[PBEsol on HSE06 geometries] 4H-carborundum, titanium–carbon complex (Ti_Si–C_i), 4H polytype, charge -1, spin 1/2, on the quasi-cubic site of Si, about Cs symmetry, nucleus: Si with 4 C at 1.84 to 1.91 Å, 4.39 Å from the atom with the most spin, mean of 2 alike (remark: the isotropic part lacks core polarization): ²⁹Si isotropic hyperfine coupling constant = -17.6 MHz, axial spin-dipolar term b of the ²⁹Si A-tensor (A∥ = a_iso + 2b) = -1.10 MHz